DFT results

Formula, Space group, Case, Method, Remark, Result, expt.
"TiN(111), with a full layer of O in the places of the next N, and H on one O in three, carrying the product of O-H* + MoO2Cl2 → O-MoO2Cl* + HCl", -, "reaction MoO2Cl* + H2 → (MoO2Cl·H2)* (with its H-H bond parted), 0.93 nm² cell, gas at 10 Pa", transition-state theory on optB88-vdW//r2SCAN+rVV10, not checked against measurements; includes a surface proton's move; other bonds change too; with estimated vibrations, log10 of the forward rate constant from the adsorbed state (s⁻¹) at 250 °C -8.0, -
ordered Ga₀.₁₂₅Al₀.₈₇₅N, "Cm, #8", "Ta-on-Al substitution, ordered alloy, 4-fold N-coordinated 4b site, mean host bond length 1.89 Å, pure-element chemical potentials", rev-vdW-DF2 with HSE06 band edges, not checked against measurements, formation energy for EF in the middle of the band gap 2.65 eV; stable charge state q at midgap EF 2 e, -
amorphous InGaZnO4, -, "O atom (bonded to 1 Ga and 2 Zn; 3.35 Å from the defect) at an O vacancy (charge 0; the missing O was bonded to 1 In, 1 Ga and 1 Zn; nearest metals Ga at 1.7 Å, Zn at 1.8 Å, In at 2.4 Å, Zn at 3.2 Å and In at 3.4 Å)", r2SCAN, not checked against measurements; a learned potential made the glass; with the core hole its sign may differ, initial-state O 1s binding energy relative to the average for oxygen in the defect-free film -0.28 eV; initial-state oxygen 1s core-electron binding energy minus that of the same atom without the defect -0.07 eV, -
clean W(110) single-crystal surface, -, "ordered monolayer of the carboxylic acid C9H18O2 (R-COOH → RCOO* + ½ H2, R = octyl), grafting density 4.04 molecules/nm², 2 per simulation cell", r2SCAN+rVV10 on rev-vdW-DF2 geometries, not checked against measurements, Φ_bare 5.01 eV, -
Ru(0001)-(2×2) with 0.25 ML of O in hcp sites, -, "surface Ru atom (bonded to 9 Ru, and to Cl of the adsorbate; 1.2 Å below the adsorbate-free surface's top heavy atom; one of 4 alike) beside reacted SnCl4 (split into Cl3Sn (on O and Ru) and Cl (on Ru)), 0.99 nm⁻² coverage", RPBE ΔSCF on r2SCAN+rVV10 geometries, "its lab check passed, but had no case like this; other products may be lower", "Ru 3d5/2 binding energy (referenced to the Fermi level, calibrated to one measured line) 279.71 eV; Ru 3d5/2 core-level shift with respect to the substrate line -0.29 eV", -
"NH₂/NH-terminated amorphous Si₃N₄ (4.3 NH₂/nm², 4.3 NH/nm²)", -, "reaction SiMe3(NHSiMe3) → hmds* + H* (by N-H scission, opening one of the surface's Si-N bonds; SiMe3(NHSiMe3) = hexamethyldisilazane), 1.16 nm² surface unit cell", HSE06-D3(BJ)//r2SCAN+rVV10, r2SCAN+rVV10 missed its lab check on barriers; its edge-sharing tetrahedra may be unusually reactive; one patch of a glass that a learned potential made; the saddle covers only part of the step; the slab has a lower form, reaction barrier from the adsorbed state 2.00 eV; ETS − E(separated reactants) 1.03 eV, -
gaseous Co(OC6H5)(CO)2, -, -, PBE0-D3(BJ)//ωB97X-D3(BJ), a ground state's spin is unsure, ES − ET 9.7 kJ/mol, -
reactant complex of the gas-phase protolysis Cu(Me-amd) + HI → CuI + HMe-amd, -, "singlet; HMe-amd: N,N'-dimethylacetamidine, Me-amd: N,N'-dimethylacetamidinate", ωB97X-D3(BJ), -, d(H–N) for the bond formed by the reaction 2.90 Å; MBO of the H–N bond that forms in the reaction 0.00, -
the reaction BH2OC(CF3)(CHC(CF3)(O))* → BHOC(CF3)(CHC(CF3)(O))* + H* on Ir(111), -, -, harmonic transition-state theory on r2SCAN+rVV10//rev-vdW-DF2, "the same calculation in rev-vdW-DF2 missed its lab check on barriers; a bond is so stretched that an adsorbate may be little more than its pieces; the saddle has no imaginary mode on a rigid slab; the barrier may be too low, as DFT didn't follow the whole path; the barrier may be far too high, as the path may not begin at the reactant's lowest pose", lg(k_fwd/s⁻¹) at 200 °C 9.0; lg(k_fwd/s⁻¹) at 300 °C 9.6; lg(k_fwd/s⁻¹) at 400 °C 10.1, -
θ-copper dialuminide, -, Li-on-Al substitution, RPBE, not checked against measurements, "Ω_rel 0.0 Å3; rate of change of formation energy with (001) in-plane biaxial tensile strain -19 meV/%; strain coefficient of the formation energy for uniaxial stress along [100], tension positive -6 meV/%", -
fluorinated m-ZrO₂(1̄11) with 18.0 F/nm², -, "top Zr atom (originally bonded to already come out onto the surface, 6.4 Å from its site, and has 6 F) carrying 1 OCH3 (the surface has 1 F fewer), for a reconstructed variant of the surface, lateral cell area 1.33 nm²", r2SCAN+rVV10, "includes a rearrangement of the surface; the surface has many rebuilt forms, and lower ones may exist; the surface is metastable, as it has a lower form", Bader net atomic charge (NAC) of Zr 2.79 e; net Bader charge of all ligands -0.57 e; Δz of the Zr atom (positive outward) -2.73 Å; shortest bond distance from the Zr atom to the surface 2.04 Å; number of bonds still linking the Zr atom to the surface 6, -
AsH(OH)(g) dissociating to AsH(g) and OH(g), -, -, PBE0-D3(BJ)//ωB97X-D3(BJ), not checked against measurements, bond dissociation energy at 0 K 3.21 eV, -
gaseous Rh(allyl)(CO)2⁻, -, "doublet, anion of: (allyl)dicarbonylrhodium", ωB97X-D3(BJ), -, min. Rh-C distance (centre to ligand) 1.873 Å; maximum centre-to-ligand Rh–C distance 2.275 Å; angle C-Rh-C 100 °; smallest C-Rh-allyl angle 127 degrees; largest C-Rh-allyl angle 133 degrees, -
"thermal ALD of Mo on Mo(321) from MoO2I2, then Al(CH3)3", -, "doses: 10 Pa for 2 s then 100 Pa for 10 s, with 5 s purges", a mean-field microkinetic model on rev-vdW-DF2 (worse than guessing on published processes), "this model missed its lab check; every site acts as a step edge in the model; saturation is unsure, as dense layers rebuild the surface; no growth of Mo, with solid Al2O3 favoured; that may be false, as this functional puts deposition too far uphill; the precursor alone deposits more if its residues can form a compound", net number of Mo atoms deposited per unit area per cycle at 300 °C 0.00 atoms/nm², -
the reaction Al(CH2CHCH2)(C2H5)2* → Al(CH2CHCH2)(C2H5)* + C2H5* on Al/Ni-terminated NiAl(110), -, -, rev-vdW-DF2, -, "dTS(Al-C), breaking bond 2.57 Å; imaginary frequency of the transition state (magnitude, rigid slab) 77 cm⁻¹; q_ads(TS), net Bader charge -0.29 e; E_ZPE(TS) − E_ZPE(IS) 0.00 eV", -
amorphous In-Zn mixed oxide with a molar In-to-Zn ratio of 1:5, -, "H atom (neighbours Zn at 1.84 Å (which has 4 O), In at 2.00 Å (4 O); nearest O at 2.60 and 2.72 Å) at an O vacancy holding one H (charge 0; as H on metal; the missing O was bonded to 2 In and 1 Zn; nearest metals In at 2.3 Å, Zn at 2.5 Å, Zn at 2.6 Å, In at 2.7 Å and In at 2.8 Å)", HSE06 on r2SCAN geometries, not checked against measurements; a learned potential made the glass; the structure isn't a minimum in HSE06; this form is never the stable one in HSE06, isotropic part of the ¹H hyperfine tensor 60.3 MHz; smallest-magnitude principal value of the ¹H hyperfine tensor 57.2 MHz; A_mid(¹H) (hyperfine principal value of intermediate magnitude) 58.1 MHz; strongest principal hyperfine coupling to the hydrogen-1 nucleus 65.7 MHz, -
gas-phase dissociative ionization e⁻ + Zn(OSiMe3) → Zn + OSiMe3⁺ (rearranged) + 2 e⁻, -, -, r2SCAN-D4//ωB97X-D3(BJ), not checked against measurements, thermochemical threshold at 0 K 8.20 eV, -
wurtzite ZnO, P63mc, Li on Zn's site, r2SCAN with HSE06 band edges + a polaron self-interaction correction, may be too deep; the host's gap may be too narrow; this method missed its lab check, acceptor ionization energy (0/−) 0.37 eV; acceptor level (0/−) below Ec 2.18 eV, "ZnO (P63mc): defect level above the valence band 800 meV (for Li, deep acceptor), defect level above the valence band 0.85 eV (for Li, acceptor, deeper of two states, EPR)"
amorphous indium gallium zinc oxide with an atomic ratio of In:Ga:Zn = 4:2:3, -, "O atom (bonded to 1 In, 1 Ga and 1 Zn at 1.80 to 2.05 Å), defect-free, melt-quenched sample 5", LAK on r2SCAN geometries, such values missed their lab check; a learned potential made the glass, ¹⁷O quadrupolar coupling constant C_Q 3.17 MHz, -
gaseous CoS2⁺, -, "quintet, rearranged, cation of: cobalt disulfide", ωB97X-D3(BJ), a ground state's spin is unsure, harmonic vibrational frequency of mode 1 of 3 (ascending order) 293 cm⁻¹; harmonic vibrational frequency of mode 2 of 3 (ascending order) 314 cm⁻¹; harmonic vibrational frequency of mode 3 of 3 (ascending order) 654 cm⁻¹, -
amorphous SiO₂ with 4.1 OH/nm², -, "reaction [C4H9O3P]H* + HfCp2Me2 → [C4H9O3P]Hf(C5H5)2Me* + CH4 (HfCp2Me2 = bis(cyclopentadienyl)dimethylhafnium) at a full inhibitor layer of butylphosphonic acid (bound by BuPO3H2 + OH* → PC4H10O3* + H2O; 3.4 per nm²), 1.45 nm² surface unit cell, gas-phase pressure of 10 Pa", transition-state theory on HSE06-D3(BJ)//r2SCAN+rVV10, not checked against measurements; one patch of a glass that a learned potential made; the slab has a lower form; with estimated vibrations, Arrhenius Ea of the reaction from the adsorbed state at 250 °C 0.55 eV; log10 of the forward rate constant from the adsorbed state (s⁻¹) at 250 °C 7.0; log10(k_rev/s⁻¹) at 250 °C -4.7; log10 of the reactive sticking probability at 250 °C -4.7, -
the gas-phase dissociative electron attachment e⁻ + GeCl(NMe2) → Ge(NMe2) + Cl⁻, -, -, PBE0-D3(BJ)//ωB97X-D3(BJ), not checked against measurements, thermochemical threshold at 0 K 0.66 eV, -
"NH₂ on mono-H-terminated Ge(100)-(2×1), both dimer atoms carrying one H each", -, "coverage 0.78 per nm², reacted: NH3 (with H from the surface, unbound)", RPBE-D3//r2SCAN+rVV10, not checked against measurements; other products may be lower, energy change on reactive adsorption of the gas-phase molecule (negative if exothermic) -2.03 eV, -
α-alumina, -, "Ru-on-Al substitution, N↑ − N↓ equivalent to 0 μB at q = -1 and 1 μB at q = -2", HSE06, one charge is never the lowest (negative U); from an extrapolated curve; such values missed their lab check, "reorganization energy in charge state -2, from the optimized geometry of charge state -1 1.68 eV; electron–phonon coupling strength (Huang–Rhys factor) in charge state -2, from the geometry of charge state -1 26", -